First-principles data

Formula & Space group & System & Method & Remark & Result & measured \\
\hline
adsorbed BH$_2$ on Ni(111) & - & - & RPBE//rev-vdW-DF2 & the same calculation in rev-vdW-DF2 missed its lab check & energy of formation from BH$_3$(g) and H$_2$(g) -1.35 eV & - \\
amorphous In-Ga-Zn oxide (In:Ga:Zn = 1:4:1) & - & O atom (bonded to 2 In and 2 Ga at 1.89 to 2.25 Å), defect-free, quenched sample 2 & LAK on r2SCAN geometries & such values missed their lab check; a learned potential made the glass & C_Q(¹⁷O) 1.65 MHz & - \\
SiO2 on Si3N4 (model 2) & - & N atom (bonded to 3 Si at 1.70 to 1.78 Å; 2.5 Å from the defect's centre; 6.6 Å into the amorphous Si3N4 from the interface) at an N dangling bond (backed by two Si) (charge 0; spin moment 1 μB; 5.1 Å into the amorphous Si3N4 from the interface) in a stack & hybrid DFT (HSE06) & one small model of the interface & net charge on N from ground-state IAO population analysis -1.08 e & - \\
stack of MoS2, WS2 and WS2 (bottom to top) in AbA BcB CaC stacking & - & stacking written from the bottom layer up, anion sites capitalized, lattice mismatch fully accommodated by strain & r2SCAN+rVV10 & not checked against measurements & in-plane lattice parameter a 3.173 Å; biaxial lattice strain on MoS$_2$ 0.05 %; biaxial lattice strain on WS$_2$ -0.02 %; areal binding energy per interlayer interface 21.93 meV/Å^2; electrostatic potential of the top vacuum region relative to the bottom one -76.2 mV; out-of-plane polarization P_2D (positive upward) -0.675 pC/m & - \\
Cl-covered Rh(111) surface (atomic Cl adlayer) & - & surface cell area 1.01 nm² & optB88-vdW//rev-vdW-DF2 & - & adlayer formation energy per adsorbate at 8.9/nm², with gas-phase Cl$_2$ as the reference state -1.76 eV; adlayer formation energy per adsorbate at 10.9/nm², with gas-phase Cl$_2$ as the reference state -1.48 eV; adlayer formation energy per adsorbate at 11.9/nm², with gas-phase Cl$_2$ as the reference state -1.38 eV & - \\
amorphous In-Zn oxide (In:Zn = 1:5) & - & Zn atom (bonded to 4 O at 1.92 to 2.01 Å), defect-free, quenched sample 2 & HSE06 on r2SCAN geometries & such values missed their lab check; a learned potential made the glass & ⁶⁷Zn quadrupolar coupling constant C_Q -9.9 MHz & - \\
Ru segregated to the coincidence interface between Cu(111) and N-terminated wurtzite AlN(000$\bar{1}$) & - & 1 solute per 0.72 nm², 13:9 surface unit cell match, twist angle 13.9°, AlN strain -2.2% and -2.2% & DFT (r2SCAN) & not checked against measurements; an idealized interface, with no sites tried inside the AlN; the fracture surfaces are metastable; a lower, rearranged form isn't counted; the conductor would break within itself first & E$_{seg}$,FS (solute, bulk Cu substitutional site to Cu fracture surface, negative if bound) 0.03 eV & - \\
α-quartz SiO$_2$ & No. 154 & Ir replacing Si (IrSi), total spin moment of 2 μB in the -1 charge state and 1 μB in the -2 charge state & HISS & such values missed their lab check & E$_{rel}$ (q = -1, from the q = -2 geometry) 1.16 eV; Huang–Rhys factor S for relaxation in charge state -1 from the geometry of charge state -2 34; effective phonon energy ħΩ in charge state -1, along the -1/-2 configuration coordinate 26 meV; E$_{rel}$ (q = -2, from the q = -1 geometry) 1.24 eV; Huang–Rhys factor S for relaxation in charge state -2 from the geometry of charge state -1 35; effective phonon energy ħΩ in charge state -2, along the -1/-2 configuration coordinate 28 meV & - \\
As-on-In defect near the interface of Al$_2$O$_3$ on an In-terminated InAs(001) substrate & - & 6.8 Å into the InAs from interface 1, the upper cation-terminated (001) face of InAs against Al2O3, at a site bonded to 4 As & DFT (r2SCAN) & one site in one model; shallow levels aren't counted & q (E$_{VBM}$ ≤ E$_F$ ≤ E$_{CBM}$, InAs) 2 e & - \\
dissociative ionization of gaseous Mo(CO)5(PF3) by electron impact to give Mo(CO)5 + PF3⁺ + 2 e⁻ & - & - & r2SCAN-D4//ωB97X-D3(BJ) & not checked against measurements & thermochemical onset at 0 K 12.61 eV & - \\
amorphous In-Ga-Zn oxide (In:Ga:Zn = 5:1:6) & - & O atom (neighbours Ga at 1.91 Å (which has 3 O), Zn at 1.96 Å (4 O), Zn at 2.02 Å (4 O), Zn at 2.05 Å (4 O); 2.48 Å from the defect) at an O vacancy (charge 0; the missing O was bonded to 1 In, 1 Ga and 2 Zn; nearest metals Ga at 1.5 Å, In at 2.0 Å, Zn at 2.1 Å, Zn at 2.8 Å and Zn at 2.9 Å), 1 eV broadening, energy scale calibrated to ZnO's measured peak & LAK with a full core hole on r2SCAN geometries & such values missed their lab check; a learned potential made the glass & oxygen K-edge XAS onset (0.25 Mb cross-section threshold) 532.51 eV; centroid energy of the O K-edge absorption spectrum between 528 and 548 eV 538.51 eV; X-ray absorption peak energy E$_p$ (O K edge, 1st of 2 peaks) 536.0 eV; hν at the 2nd of 2 O K-edge absorption maxima 543.5 eV & - \\
beta-Si$_3$N$_4$ & - & Zn replacing Si (ZnSi), charge -1, spin 1/2, about Cs symmetry, nucleus: N with 3 Si at 1.72 to 1.74 Å, 2.77 Å from the atom with the most spin, mean of 2 alike & hybrid DFT (HSE06) & - & nitrogen-14 hyperfine interaction tensor eigenvalue closest to zero -0.24 MHz; ¹⁴N A-tensor eigenvalue of intermediate magnitude -0.25 MHz; principal ¹⁴N hyperfine coupling constant of largest magnitude 3.47 MHz; core-polarization contribution to the ¹⁴N isotropic hyperfine coupling constant -1.03 MHz & - \\
monoclinic Al$_8$Mo$_3$ & No. 12 & - & rev-vdW-DF2 & not checked against measurements & Gibbs free energy of formation at 200 °C (harmonic approximation) -0.287 eV per atom; Gibbs free energy of formation at 300 °C (harmonic approximation) -0.281 eV per atom; Gibbs free energy of formation at 400 °C (harmonic approximation) -0.275 eV per atom & - \\
cleavage of the B–O bond in the borosilicate glass model cluster B(OH)F-OSi(OH)$_3$ by aqueous HF & - & 3 additional explicit water molecules, 1 M etchant, associative mechanism & B3LYP-D4/C-PCM & this method missed its lab check & Gibbs free energy rise ΔG (25 °C, between the two barrier-defining points of ωB97M-V) 51.2 kJ mol⁻¹ & - \\
4H-SiC & P63mc & Ga on Si's site, in its lowest form at each charge & hybrid DFT (HSE06) & not checked against measurements & charge-state transition level (0/-) referenced to the VBM 0.31 eV; dε(0/-1)/dP, referenced to the VBM 1 meV/GPa; pressure coefficient of the (0/-1) transition level relative to the conduction band, as depth below the CBM 1 meV/GPa & SiC (4H, P63mc): defect level above the valence band = 290 meV (for Ga, shallow acceptor) \\
Cl replacing O in the Mo(110) / a-Al$_2$O$_3$ / Mo(110) stack with 6.2 O atoms per nm² in excess & - & 3-fold Al-coordinated site in a-Al$_2$O$_3$, 8.7 Å from the electrode's outermost plane at interface 1, 8.9×10¹³ cm⁻² & DFT (r2SCAN) & one site in one model & formal charge state of the defect at the electrode's E$_F$ 1 e; Bader electrons gained by the electrode from the defect 0.45; q$_B$(Cl), the net Bader charge -0.88 e; minimum bond length at the Cl atom (Cl–Al bond) 2.17 Å & - \\
interstitial oxygen in amorphous indium gallium oxide (In:Ga = 3:1) & - & charge 0, as a peroxide ion, with O bonded to Ga at 2.04 Å, In at 2.14 Å, and O bonded to In at 2.16 Å, In at 2.32 Å, In at 2.40 Å & DFT (r2SCAN) & a learned potential made the glass & O–O bond length 1.457 Å; highest harmonic wavenumber of the defect with the host atoms frozen 937 1/cm; Bader charge averaged over those O atoms -0.71 e & - \\
InP (F-43m) with Mg on 3.7% of the In sites (7.3×10²⁰ cm⁻³) & - & periodic array of neutral dopants, at the undoped r2SCAN+rVV10 lattice, no spin-orbit coupling & HSE06 on r2SCAN geometries & this method missed its lab check & ΔE$_{BM}$ (pristine host, rigid-band model, equal hole density) 0.382 eV; optical hole mass with E$_F$ shifted rigidly in the undoped host bands to give the same hole count 0.500 m₀; unscreened free-carrier plasma energy from rigid emptying of the undoped host's valence bands to the same hole concentration 1.42 eV & - \\
XeF$_2$/α-Al$_2$O$_3$(0001) adsorption system, bare surface & - & intact molecule, surface coverage 0.73 nm^-2 & r2SCAN+rVV10 & at best metastable, as a reacted form is lower in r2SCAN+rVV10 & slab deformation energy 0.55 eV; ΔE$_{def}$ of the adsorbate 0.44 eV; adsorbate-slab interaction energy, excluding deformation energies -2.51 eV; nonlocal correlation contribution to the adsorption energy (dispersion) -0.25 eV; ΔZPE_ads 0.02 eV; highest-frequency harmonic mode of the adsorbate 614 1/cm & - \\
BuPO3H2 adsorbed on bare Ru(0001) & - & coverage 0.63 per nm², intact & r2SCAN+rVV10 & this method missed its lab check & adsorbate binding energy E$_b$ (more negative = stronger binding) -1.81 eV & - \\
the reaction SiCl3N(CH3)2* → N(CH3)2* + SiCl3* on Si-terminated CoSi2(111) & - & - & RPBE//rev-vdW-DF2 & not checked against measurements & energy change of the surface reaction, each species adsorbed on its own -0.34 eV & - \\
a free-standing (111) film of 5 cation layers cut from non-polar orthorhombic (Pbcn) HfO2 & - & indexed on a 4.9 × 5.7 × 5.2 Å cell, with 2 × (O replaced by 2 F) on each face per 48 Å² cell & r2SCAN+rVV10 & not checked against measurements & d_1,2 (cation layers numbered from the surface, mean of both surfaces) 3.041 Å; d_2,3 (cation layers numbered from the surface, mean of both surfaces) 3.029 Å & - \\
molybdenite (MoS$_2$) & No. 194 & Ta–N defect pair (TaMo–NS), 2H polytype, lattice fixed to experiment, defect charge 0, point group Cs & DFT (r2SCAN) & - & interatomic distance d_N–Mo from the defect N, averaged over 2 adjacent Mo atoms 1.995 Å; total spin magnetic moment 0 μ_B & - \\
HCO* dissociation to CO* + H* at the (321) surface of molybdenum & - & - & RPBE//rev-vdW-DF2 & - & activation energy from the adsorbed reactant 0.64 eV & - \\
single ruthenium adatom on Cu(100) whose surface layer is a quarter Ir & - & - & DFT-PBEsol & the same calculation in r2SCAN+rVV10 missed its lab check on metal adatoms; the adatom is metastable, as it's lower once it enters or rearranges the surface; the added element's arrangement is assumed & energy change on adsorbing an isolated atom on the surface (negative if bound) -5.355 eV & - \\
silicon (100) surface, 2×1 dimer reconstruction, with one hydrogen atom on each dimer atom & - & reaction Si-H* + BuPO3H2 → Si-O2P(OH)Bu* + H2 (BuPO3H2 = butylphosphonic acid), 1.18 nm² supercell, gas pressure 10 Pa & transition-state theory on rev-vdW-DF2//r2SCAN+rVV10 & not checked against measurements & log10(k$_{des}$/s⁻¹) of the gaseous product at 250 °C 12.6 & - \\
the reaction Ir(CH2CHCH2)(CO)3* + H* → Ir(CO)3* + CH3CHCH2* on Si-terminated IrSi(011) (axes b < a < c) & - & - & RPBE//rev-vdW-DF2 & this method puts whole depositions too far uphill & energy change of the surface reaction, each species adsorbed on its own -1.00 eV & - \\
hydroxylated m-ZrO$_2$($\bar{1}$11) (4.5 bridging OH nm⁻²) & - & reaction O-H* + BCl3 → O-BCl2* + HCl (first ligand exchange), 1.33 nm² surface cell & RPBE//r2SCAN+rVV10 & r2SCAN+rVV10 missed its lab check on barriers & barrier height referenced to the adsorbed state 1.26 eV; transition state energy with respect to the isolated reactants 0.19 eV; reverse activation barrier with an intermediate as starting state 1.69 eV & - \\
an isolated pair of neutral Y and Bi atoms & - & lowest electronic state found & scalar-relativistic r2SCAN & - & ε$_{HOMO}$(R = 1.4 Å) -3.79 eV; ε$_{HOMO}$(R = 1.5 Å) -3.80 eV; ε$_{HOMO}$(R = 1.6 Å) -3.41 eV; ε$_{HOMO}$(R = 1.8 Å) -3.91 eV; ε$_{HOMO}$(R = 2 Å) -4.06 eV; ε$_{HOMO}$(R = 2.2 Å) -4.15 eV & - \\
CH$_3$CH$_2$CH$_2$CH$_2$* on Si-terminated C54-TiSi$_2$(111) & - & - & rev-vdW-DF2 & - & nearest surface Si distance from adsorbate C 1.92 Å; internal C-C bond length of the adsorbate 1.53 Å & - \\
rutile-phase TiO$_2$ containing 1 Al and 1 Ta in place of Ti atoms per 8 formula units & - & lowest-energy configuration found, relaxed to zero stress, space group Cm, parent rutile axes with a ≤ b & DFT (LDA) & not checked against measurements & a-axis length 4.551 Å; b 4.551 Å; unit-cell dimension c 2.929 Å; V per formula unit 30.33 Å^3; maximum deviation from 90° of the angles between lattice vectors 0.3 degrees & - \\
surface reaction CH$_3$N_ads → CH$_2$N_ads + H_ads on RhAl(110), Al/Rh termination & - & - & optB88-vdW//rev-vdW-DF2 & the same calculation in rev-vdW-DF2 missed its lab check & activation energy from the adsorbed reactant 0.98 eV & - \\